According to HSE06, CuCd2GaS4 [Cm] has a calculated Eg of 1.27 eV.
According to DD-RSH-CAM with spin-orbit coupling, Li2BaS2 [P-3m1] has a calculated Eg of 4.59 eV.
According to HSE06, K2NaAlF6 [Fm-3m] has a calculated Eg of 9.51 eV.
At the r²SCAN+rVV10 level, Na₂ZnSiSe₄ [I-4, tetragonal] shows a calculated Eg of 2.81 eV.
At the HSE06 level, antifluorite Be₂C shows a calculated Eg of 1.91 eV.
At the HSE06 level, LaCuW₂O₈ [P-1, triclinic] shows a calculated Eg of 2.93 eV.
According to HSE06, V₁₆PSe₁₅ [Cm, monoclinic] has a calculated Eg of 0.44 eV.
At the HSE06 level, NH4NO3 [P-421m] shows a calculated Eg of 5.19 eV.
At the r²SCANh level, BiIn8Ga16Al7O48 [C2] shows a calculated Eg of 2.64 eV.
According to r²SCAN, Sr17MnCu18P18 [P3m1] has a calculated Eg of 0.00 eV.
According to QSGW, InAlSb₂ [P-4m2, tetragonal] has a calculated Eg of 1.55 eV.
According to HSE06, BaSb2Se4 [P21/c] has a calculated Eg of 1.64 eV.
According to HSE06, LiScBr4 [P2/m] has a calculated Eg of 3.60 eV.
According to HSE06, GeAs₄Se₇ [P-3m1, trigonal] has a calculated Eg of 0.61 eV.
At the HSE06 level, Sr₁₁ZnV₂₄O₇₂ [Pm, monoclinic] shows a calculated Eg of 4.18 eV.
At the r²SCANh level, LaSc₂₄In₇S₄₈ [R3, rhombohedral] shows a calculated Eg of 2.37 eV.